HSE06 gives Ga$_2$Ca$_3$O$_6$ (I4/mmm) a magnetic moment per atom of 0.00 μB/atom.

r2SCAN+rVV10 gives Bi4Sb2S9 (P21/m) a magnetic moment per atom of 0.00 μB/atom.

r²SCAN gives HfY$_4$N$_5$ (I4) a magnetic moment per atom of 0.00 μB/atom.

r2SCAN+rVV10 gives PbSnB$_2$O$_6$ (R$\bar{3}$) a magnetic moment per atom of 0.00 μB/atom.